DFT results

With r2SCAN meta-GGA, we obtain for an O atom (bonded to 3 Ga; 3.38 Å from the defect) at an O vacancy holding one H (charge -1; as H on metal; the missing O was bonded to 3 Ga; nearest metals Ga at 1.9 Å, Ga at 2.0 Å, Ga at 2.6 Å, Ga at 3.2 Å and Ga at 3.4 Å) in amorphous In-Ga oxide (In:Ga = 1:5) (remark: not checked against measurements; a learned potential made the glass; metals trap two of the electrons, and in HSE06 such forms are almost never as stable as charge +1; without the cell's charged background, about 0.2 eV higher per unit of positive charge; with the core hole its sign may differ) an initial-state chemical shift of the O 1s binding energy from its mean in the defect-free film of -0.13 eV and a ΔEB(O 1s, initial state) with respect to the same site in the defect-free cell of -0.22 eV. Calculations on an O atom (bonded to 3 In; 2.71 Å from the defect) at interstitial H (charge -1; as a hydroxyl; nearest metals In at 2.5 Å, Zn at 2.7 Å, In at 2.7 Å, In at 2.8 Å and In at 3.1 Å) in amorphous 3:1:1 indium-gallium-zinc oxide with r2SCAN meta-GGA (remark: not checked against measurements; a learned potential made the glass; it may ionize in a larger cell; metals trap two of the electrons, and in HSE06 such forms are almost never as stable as charge +1; includes a lasting rearrangement of the glass; without the cell's charged background, about 0.2 eV higher per unit of positive charge; with the core hole its sign may differ) yield an initial-state chemical shift of the O 1s binding energy from its mean in the defect-free film of -0.32 eV and a ΔEB(O 1s, initial state) with respect to the same site in the defect-free cell of -0.05 eV. Calculations on an O atom (bonded to 3 Ga; 3.73 Å from the defect) at interstitial H (charge -1; as a hydroxyl; nearest metals Zn at 2.4 Å, Ga at 2.4 Å, Ga at 2.9 Å, Ga at 3.1 Å and Ga at 3.6 Å) in a-GaZnO (Ga:Zn = 5:1) with r2SCAN meta-GGA (remark: not checked against measurements; a learned potential made the glass; metals trap two of the electrons, and in HSE06 such forms are almost never as stable as charge +1; includes a lasting rearrangement of the glass; without the cell's charged background, about 0.2 eV higher per unit of positive charge; with the core hole its sign may differ) yield an initial-state chemical shift of the O 1s binding energy from its mean in the defect-free film of -0.27 eV and a ΔEB(O 1s, initial state) with respect to the same site in the defect-free cell of 0.07 eV. Calculations on an O atom (bonded to 3 In and 1 Zn; 3.24 Å from the defect) at interstitial H (charge +1; as a hydroxyl; nearest metals Zn at 2.4 Å, Zn at 2.5 Å, Zn at 2.7 Å, In at 3.1 Å and Ga at 3.4 Å) in reduced-density amorphous InGaZnO4 (ρ = 5.53 g cm⁻³) with r2SCAN meta-GGA (remark: not checked against measurements; a learned potential made the glass; includes a lasting rearrangement of the glass; without the cell's charged background, about 0.2 eV higher per unit of positive charge; with the core hole its sign may differ) yield an initial-state chemical shift of the O 1s binding energy from its mean in the defect-free film of 0.41 eV and a ΔEB(O 1s, initial state) with respect to the same site in the defect-free cell of 0.17 eV. With r2SCAN meta-GGA, we obtain for an O atom (bonded to 2 Ga and 2 Zn; 2.96 Å from the defect) at interstitial H (charge -1; as H on metal; nearest metals Zn at 1.7 Å, In at 1.9 Å, Zn at 2.8 Å, Zn at 2.9 Å and Zn at 3.2 Å) in amorphous In-Ga-Zn oxide (In:Ga:Zn = 1:3:6) (remark: not checked against measurements; a learned potential made the glass; usually not the lowest form at this charge; without the cell's charged background, about 0.2 eV higher per unit of positive charge; with the core hole its sign may differ) an initial-state chemical shift of the O 1s binding energy from its mean in the defect-free film of -0.04 eV and a ΔEB(O 1s, initial state) with respect to the same site in the defect-free cell of -0.22 eV. With r2SCAN meta-GGA, we obtain for an O atom (bonded to 1 In and 3 Zn; 2.98 Å from the defect) at an O vacancy (charge +2; the missing O was bonded to 2 In and 1 Zn; nearest metals In at 2.1 Å, Zn at 2.2 Å, In at 2.3 Å, Zn at 2.9 Å and In at 2.9 Å) in amorphous In-Zn oxide (In:Zn = 1:1) (remark: not checked against measurements; a learned potential made the glass; without the cell's charged background, about 0.2 eV higher per unit of positive charge; with the core hole its sign may differ) an initial-state chemical shift of the O 1s binding energy from its mean in the defect-free film of 0.00 eV and a ΔEB(O 1s, initial state) with respect to the same site in the defect-free cell of 0.21 eV. Calculations on an O atom (bonded to 2 In and 1 Ga; to 3 In and 1 Ga without the defect; 3.94 Å from the defect) at interstitial H (charge +1; as a hydroxyl; nearest metals In at 2.6 Å, In at 2.6 Å, In at 2.9 Å, In at 3.2 Å and Ga at 3.4 Å) in a-InGaO (In:Ga = 2:1) with r2SCAN meta-GGA (remark: not checked against measurements; a learned potential made the glass; without the cell's charged background, about 0.2 eV higher per unit of positive charge; with the core hole its sign may differ) yield an initial-state chemical shift of the O 1s binding energy from its mean in the defect-free film of 0.63 eV and a ΔEB(O 1s, initial state) with respect to the same site in the defect-free cell of 0.39 eV. Calculations on an O atom (bonded to 2 In and 1 Ga; 3.73 Å from the defect) at interstitial H (charge +1; as a hydroxyl; nearest metals Ga at 2.4 Å, In at 2.6 Å, In at 2.7 Å, In at 3.0 Å and Ga at 3.3 Å) in amorphous 2:2:1 indium-gallium-zinc oxide with r2SCAN meta-GGA (remark: not checked against measurements; a learned potential made the glass; includes a lasting rearrangement of the glass; without the cell's charged background, about 0.2 eV higher per unit of positive charge; with the core hole its sign may differ) yield an initial-state chemical shift of the O 1s binding energy from its mean in the defect-free film of 0.45 eV and a ΔEB(O 1s, initial state) with respect to the same site in the defect-free cell of 0.26 eV. With r2SCAN meta-GGA, we obtain for an O atom (bonded to 3 In; 3.33 Å from the defect) at interstitial H (charge -1; as H on metal; nearest metals In at 1.8 Å, In at 2.0 Å, In at 2.8 Å, In at 3.2 Å and In at 3.3 Å) in non-crystalline In2O3 (remark: not checked against measurements; a learned potential made the glass; usually not the lowest form at this charge; without the cell's charged background, about 0.2 eV higher per unit of positive charge; with the core hole its sign may differ) an initial-state chemical shift of the O 1s binding energy from its mean in the defect-free film of -0.26 eV and a ΔEB(O 1s, initial state) with respect to the same site in the defect-free cell of -0.17 eV. With r2SCAN meta-GGA, we obtain for an O atom (bonded to 2 Ga and 1 Zn; 3.01 Å from the defect) at an O vacancy holding two H (charge +2; as one H on metal and a hydroxyl; the missing O was bonded to 2 In, 1 Ga and 1 Zn; nearest metals Ga at 1.7 Å, In at 2.2 Å, Zn at 2.6 Å, In at 2.7 Å and Ga at 3.7 Å) in amorphous 1:3:2 indium-gallium-zinc oxide (remark: not checked against measurements; a learned potential made the glass; without the cell's charged background, about 0.2 eV higher per unit of positive charge; with the core hole its sign may differ) an initial-state chemical shift of the O 1s binding energy from its mean in the defect-free film of 0.39 eV and a ΔEB(O 1s, initial state) with respect to the same site in the defect-free cell of 0.25 eV. With r2SCAN meta-GGA, we obtain for an O atom (bonded to 3 Ga and 1 Zn; 3.95 Å from the defect) at interstitial H (charge +1; as a hydroxyl; nearest metals Zn at 2.5 Å, In at 2.6 Å, In at 2.9 Å, In at 3.1 Å and Ga at 3.2 Å) in amorphous 4:2:3 indium-gallium-zinc oxide (remark: not checked against measurements; a learned potential made the glass; without the cell's charged background, about 0.2 eV higher per unit of positive charge; with the core hole its sign may differ) an initial-state chemical shift of the O 1s binding energy from its mean in the defect-free film of 0.21 eV and a ΔEB(O 1s, initial state) with respect to the same site in the defect-free cell of -0.02 eV. With r2SCAN meta-GGA, we obtain for an O atom (bonded to 3 In and 1 Ga; 2.96 Å from the defect) at interstitial H (charge -1; as H on metal; nearest metals In at 1.8 Å, Ga at 2.2 Å, Ga at 2.7 Å, Zn at 3.1 Å and In at 3.1 Å) in amorphous In-Ga-Zn oxide (In:Ga:Zn = 1:2:1) (remark: not checked against measurements; a learned potential made the glass; usually not the lowest form at this charge; without the cell's charged background, about 0.2 eV higher per unit of positive charge; with the core hole its sign may differ) an initial-state chemical shift of the O 1s binding energy from its mean in the defect-free film of 0.08 eV and a ΔEB(O 1s, initial state) with respect to the same site in the defect-free cell of -0.31 eV. With r2SCAN meta-GGA, we obtain for an O atom (bonded to 2 In and 1 Ga; 3.91 Å from the defect) at an O vacancy holding two H (charge +2; as one H on metal and a hydroxyl; the missing O was bonded to 4 In; nearest metals In at 2.1 Å, In at 2.2 Å, In at 2.3 Å, In at 2.7 Å and In at 3.6 Å) in amorphous 4:1:1 indium-gallium-zinc oxide (remark: not checked against measurements; a learned potential made the glass; includes a lasting rearrangement of the glass; without the cell's charged background, about 0.2 eV higher per unit of positive charge; with the core hole its sign may differ) an initial-state chemical shift of the O 1s binding energy from its mean in the defect-free film of -0.22 eV and a ΔEB(O 1s, initial state) with respect to the same site in the defect-free cell of 0.01 eV. With r2SCAN meta-GGA, we obtain for an O atom (bonded to 4 Ga; 3.69 Å from the defect) at interstitial H (charge -1; as H on metal; nearest metals Ga at 1.5 Å, Ga at 2.9 Å, Ga at 2.9 Å, Ga at 3.0 Å and Ga at 3.3 Å) in non-crystalline Ga2O3 (remark: not checked against measurements; a learned potential made the glass; usually not the lowest form at this charge; without the cell's charged background, about 0.2 eV higher per unit of positive charge; with the core hole its sign may differ) an initial-state chemical shift of the O 1s binding energy from its mean in the defect-free film of 0.19 eV and a ΔEB(O 1s, initial state) with respect to the same site in the defect-free cell of -0.01 eV. Calculations on an O atom (bonded to 4 In; 2.78 Å from the defect) at an O vacancy holding one H (charge +1; as H on metal; the missing O was bonded to 3 In; nearest metals In at 2.0 Å, In at 2.1 Å, In at 2.8 Å, In at 3.3 Å and In at 3.7 Å) in a-InZnO (In:Zn = 2:1) with r2SCAN meta-GGA (remark: not checked against measurements; a learned potential made the glass; without the cell's charged background, about 0.2 eV higher per unit of positive charge; with the core hole its sign may differ) yield an initial-state chemical shift of the O 1s binding energy from its mean in the defect-free film of 0.85 eV and a ΔEB(O 1s, initial state) with respect to the same site in the defect-free cell of 0.11 eV. Calculations on an O atom (bonded to 2 In, 1 Ga and 1 Zn; to 2 In and 1 Ga without the defect; 3.84 Å from the defect) at interstitial H (charge -1; as a hydroxyl; nearest metals Ga at 2.3 Å, In at 2.4 Å, Zn at 2.7 Å, In at 2.7 Å and Zn at 2.8 Å) in amorphous In-Ga-Zn oxide (In:Ga:Zn = 2:1:2) with r2SCAN meta-GGA (remark: not checked against measurements; a learned potential made the glass; it may ionize in a larger cell; metals trap two of the electrons, and in HSE06 such forms are almost never as stable as charge +1; without the cell's charged background, about 0.2 eV higher per unit of positive charge; with the core hole its sign may differ) yield an initial-state chemical shift of the O 1s binding energy from its mean in the defect-free film of 0.02 eV and a ΔEB(O 1s, initial state) with respect to the same site in the defect-free cell of -0.48 eV. Calculations on an O atom (bonded to 2 In and 1 Ga; 2.96 Å from the defect) at an O vacancy holding two H (charge +2; as one H on metal and a hydroxyl; the missing O was bonded to 4 In; nearest metals In at 2.0 Å, In at 2.2 Å, In at 2.3 Å, In at 2.5 Å and Ga at 3.5 Å) in amorphous In-Ga-Zn oxide (In:Ga:Zn = 3:1:2) with r2SCAN meta-GGA (remark: not checked against measurements; a learned potential made the glass; includes a lasting rearrangement of the glass; without the cell's charged background, about 0.2 eV higher per unit of positive charge; with the core hole its sign may differ) yield an initial-state chemical shift of the O 1s binding energy from its mean in the defect-free film of 0.20 eV and a ΔEB(O 1s, initial state) with respect to the same site in the defect-free cell of 0.12 eV. Calculations on an O atom (bonded to 3 In and 1 Ga; 2.94 Å from the defect) at an O vacancy holding two H (charge 0; as two H on metals; the missing O was bonded to 1 In and 2 Ga; nearest metals Ga at 1.8 Å, In at 2.2 Å, Ga at 2.5 Å, Ga at 2.9 Å and Ga at 3.5 Å) in a-InGaO (In:Ga = 3:1) with r2SCAN meta-GGA (remark: not checked against measurements; a learned potential made the glass; with the core hole its sign may differ) yield an initial-state chemical shift of the O 1s binding energy from its mean in the defect-free film of 0.40 eV and a ΔEB(O 1s, initial state) with respect to the same site in the defect-free cell of 0.18 eV. Calculations on an O atom (bonded to 1 In, 1 Ga and 2 Zn; 3.58 Å from the defect) at interstitial H (charge -1; as a hydroxyl; nearest metals Zn at 2.4 Å, Zn at 2.4 Å, Ga at 3.1 Å, In at 3.4 Å and Ga at 3.4 Å) in amorphous 1:1:4 indium-gallium-zinc oxide with r2SCAN meta-GGA (remark: not checked against measurements; a learned potential made the glass; metals trap two of the electrons, and in HSE06 such forms are almost never as stable as charge +1; without the cell's charged background, about 0.2 eV higher per unit of positive charge; with the core hole its sign may differ) yield an initial-state chemical shift of the O 1s binding energy from its mean in the defect-free film of 0.46 eV and a ΔEB(O 1s, initial state) with respect to the same site in the defect-free cell of -0.29 eV. Calculations on an O atom (bonded to 1 In and 2 Zn; 3.60 Å from the defect) at interstitial H (charge -1; as H on metal; nearest metals Zn at 1.6 Å, In at 2.1 Å, Zn at 2.6 Å, Zn at 3.2 Å and Zn at 3.2 Å) in amorphous In-Zn oxide (In:Zn = 1:5) with r2SCAN meta-GGA (remark: not checked against measurements; a learned potential made the glass; usually not the lowest form at this charge; without the cell's charged background, about 0.2 eV higher per unit of positive charge; with the core hole its sign may differ) yield an initial-state chemical shift of the O 1s binding energy from its mean in the defect-free film of -0.47 eV and a ΔEB(O 1s, initial state) with respect to the same site in the defect-free cell of -0.19 eV. With r2SCAN meta-GGA, we obtain for an O atom (bonded to 3 In and 1 Ga; 3.31 Å from the defect) at an O vacancy holding two H (charge 0; as two H on metals; the missing O was bonded to 1 In and 2 Ga; nearest metals Ga at 1.9 Å, Ga at 2.0 Å, In at 2.2 Å, In at 3.2 Å and Ga at 3.2 Å) in amorphous In-Ga oxide (In:Ga = 1:1) (remark: not checked against measurements; a learned potential made the glass; with the core hole its sign may differ) an initial-state chemical shift of the O 1s binding energy from its mean in the defect-free film of 0.35 eV and a ΔEB(O 1s, initial state) with respect to the same site in the defect-free cell of 0.07 eV. With r2SCAN meta-GGA, we obtain for an O atom (bonded to 1 In and 3 Zn; 3.01 Å from the defect) at an O vacancy (charge 0; the missing O was bonded to 2 In and 2 Zn; nearest metals In at 1.7 Å, Zn at 2.3 Å, In at 2.5 Å, Zn at 2.6 Å and Zn at 3.1 Å) in a-InZnO (In:Zn = 1:3) (remark: not checked against measurements; a learned potential made the glass; it may ionize in a larger cell; includes a lasting rearrangement of the glass; with the core hole its sign may differ) an initial-state chemical shift of the O 1s binding energy from its mean in the defect-free film of -0.47 eV and a ΔEB(O 1s, initial state) with respect to the same site in the defect-free cell of -0.27 eV. With r2SCAN meta-GGA, we obtain for an O atom (bonded to 4 Zn; 2.88 Å from the defect) at an O vacancy holding one H (charge -1; as H on metal; the missing O was bonded to 4 Zn; nearest metals Zn at 1.6 Å, Zn at 1.8 Å, Zn at 1.9 Å, Zn at 2.1 Å and Zn at 2.9 Å) in amorphous Ga-Zn oxide (Ga:Zn = 1:2) (remark: not checked against measurements; a learned potential made the glass; it may ionize in a larger cell; metals trap two of the electrons, and in HSE06 such forms are almost never as stable as charge +1; without the cell's charged background, about 0.2 eV higher per unit of positive charge; with the core hole its sign may differ) an initial-state chemical shift of the O 1s binding energy from its mean in the defect-free film of 0.02 eV and a ΔEB(O 1s, initial state) with respect to the same site in the defect-free cell of 0.16 eV. With r2SCAN meta-GGA, we obtain for an O atom (bonded to 1 In and 2 Ga; to 1 In, 2 Ga and 1 Zn without the defect; 2.22 Å from the defect) at an O vacancy holding two H (charge 0; as two H on metals; the missing O was bonded to 1 In, 1 Ga and 1 Zn; nearest metals Zn at 1.5 Å, Ga at 2.0 Å, In at 2.2 Å, Ga at 2.8 Å and Zn at 3.7 Å) in amorphous 2:1:1 indium-gallium-zinc oxide (remark: not checked against measurements; a learned potential made the glass; with the core hole its sign may differ) an initial-state chemical shift of the O 1s binding energy from its mean in the defect-free film of 0.18 eV and a ΔEB(O 1s, initial state) with respect to the same site in the defect-free cell of 0.00 eV.